Formula & Symmetry & Theory & Result & lab value \\
\hline
galena (PbS) & - & HSE06+D3 & theoretical E_g (direct) 0.64 eV; theoretical fundamental gap including spin–orbit effects 0.13 eV; theoretical density 7.86 g/cm^3; decomposition energy (negative if stable) -305 meV/atom & smallest direct gap 0.41 eV (rocksalt, 300 K, direct), band gap 0.41 eV (cubic, 298 K), density 7.597 g/cm³ (galena, at STP) \\
YNi4Zn8 & I4/mmm & DFT-r2SCAN & E_form -0.31 eV per atom & - \\